Calculations on the surface reaction SiF<sub>4</sub>_ads → SiF<sub>3</sub>_ads + F_ads on single-crystal Mo(321) with harmonic transition-state theory on RPBE//rev-vdW-DF2 (remark: the saddle is mainly another motion than the bond's breaking) yield a log10 of the backward rate constant in site⁻¹ s⁻¹ at 300 °C and unit coverages of -1.6 and a log₁₀ of the surface reaction probability per collision from the gas phase at 300 °C of -6.5.
Calculations on the transfer of one nitrogen atom from adsorbed MoNI<sub>3</sub> to the Mo/N-terminated β-Mo<sub>2</sub>N(001) surface to leave adsorbed MoI<sub>3</sub> with harmonic transition-state theory on r²SCAN+rVV10//rev-vdW-DF2 (remark: the same calculation in rev-vdW-DF2 missed its lab check on barriers; the barrier may be far too high, as the path may not begin at the reactant's lowest pose; only an estimate, as no saddle converged) yield a log10 of the backward rate constant in site⁻¹ s⁻¹ at 300 °C and unit coverages of 8.1.
Calculations on the decomposition of surface-bound Mo(CO)6 to surface-bound Mo(CO)5 and CO on silicon-terminated Mo3Si(110) with harmonic transition-state theory on r²SCAN+rVV10//rev-vdW-DF2 (remark: the same calculation in rev-vdW-DF2 missed its lab check on barriers; a bond is so stretched that an adsorbate may be little more than its pieces) yield a log10 of the backward rate constant in site⁻¹ s⁻¹ at 300 °C and unit coverages of -12.7.
With harmonic transition-state theory on r²SCAN+rVV10//rev-vdW-DF2, we obtain for the reaction CoH(PF2)(PF3)* → CoH(PF3)* + PF2* on Al/Co-terminated CoAl(110) (remark: the same calculation in rev-vdW-DF2 missed its lab check on barriers; a ligand is bound by another atom than usual; the energy of spin polarization is rev-vdW-DF2's; the program warned about an electronic state; may be too high, as its change with spin is borrowed; the slab's lower magnetic state isn't used) a log10 of the backward rate constant in site⁻¹ s⁻¹ at 300 °C and unit coverages of 5.2.
Calculations on the reaction Al(CH3CH(CH2)CH3)2(dmap)* → Al(CH3CH(CH2)CH3)(dmap)* + CH3CH(CH2)CH3* on Al-terminated θ-CuAl2(001) (dmap: 1-dimethylamino-2-propoxide) with harmonic transition-state theory on RPBE//rev-vdW-DF2 yield a log10 of the backward rate constant in site⁻¹ s⁻¹ at 300 °C and unit coverages of -1.7 and a log₁₀ of the surface reaction probability per collision from the gas phase at 300 °C of -16.6.
Calculations on the RhH(PF<sub>3</sub>)<sub>3</sub>* fragmentation step giving RhH(PF<sub>3</sub>)<sub>2</sub>* + PF<sub>3</sub>* on an Rh(111) slab with harmonic transition-state theory on optB88-vdW//rev-vdW-DF2 (remark: the same calculation in rev-vdW-DF2 missed its lab check on barriers; a bond is so stretched that an adsorbate may be little more than its pieces; a ligand is bound by another atom than usual; no saddle was found on the path) yield a log10 of the backward rate constant in site⁻¹ s⁻¹ at 300 °C and unit coverages of 7.9.
Calculations on the reaction of adsorbed NbBr<sub>2</sub> with adsorbed H to form adsorbed NbBr and adsorbed HBr on the Si-terminated (10-12) facet of NbSi<sub>2</sub> with harmonic transition-state theory on rev-vdW-DF2 (remark: this method missed its lab check on barriers) yield a log10 of the backward rate constant in site⁻¹ s⁻¹ at 300 °C and unit coverages of 12.1.
Calculations on the IrF6* + AlCl3* → IrF5* + AlCl3F* step on the (110) surface of IrAl with mixed Al/Ir termination with harmonic transition-state theory on r²SCAN+rVV10//rev-vdW-DF2 (remark: the same calculation in rev-vdW-DF2 missed its lab check on barriers; only an estimate, as no saddle converged) yield a log10 of the backward rate constant in site⁻¹ s⁻¹ at 300 °C and unit coverages of -11.8.